When a sheet of HfSTe (two layers, turned 180°, Te over Te) is calculated with PBE+D3(BJ), the average DOS within approximately ±0.2 eV of the Fermi level is 0.227 states/eV per atom and the adhesion energy between the two layers is 0.397 J/m^2.